DFT results

Q: What does DFT (r2SCAN) give for Mn2Pd3 [I4/mmm]?
A: The formation energy is -0.48 eV per atom.

Task: estimate the r²SCAN+rVV10 result for Y3HgTe2 [Immm].
Answer: formation energy -1.26 eV per atom